Formula & System & Method & Remark & Bond-averaged O-Si ICOHP for added O atoms with Si coordination number 2 [eV] & Mean O-Si bond order (ICOBI) for added O bonded to 2 Si \\
\hline
initially bare 4H-SiC(11-20), after adsorbing 3.7 O per nm² & 1.07 nm² cell & r²SCAN+rVV10 & a lower structure may exist; a rebuilt layer, which a real surface needn't reach; from a provisional projection & -8.45 & 0.76 \\
(010) face of orthorhombic NiSi (Pnma, b shortest), initially bare, with oxygen adsorbed at an areal density of 0.9 atoms nm⁻² & lateral cell area of 1.13 nm² & r²SCAN+rVV10 & a rebuilt layer, which a real surface needn't reach; from a provisional projection; the starting surface has a lower form & -7.43 & 0.71 \\